DFT results

r²SCAN+rVV10 predicts that a surface O atom (bonded to Ga and In, and to Ti of the adsorbate; 0.4 Å below the adsorbate-free surface's top heavy atom) beside the adsorbed product of the step O-H* + Ti(NMe2)4 → O-Ti(NMe2)3* + HNMe2 on a-InGaZnO4 (6.9 OH/nm²) (surface coverage 0.86 nm⁻²) (remark: one small patch, and a learned potential made the glass; the surface is metastable, as it has a lower form; the product may have lower forms) has a d(O–Ga) of 1.96 Å, a d(O–In) of 2.09 Å and a substrate–adsorbate bond distance d(O–Ti) of 1.90 Å.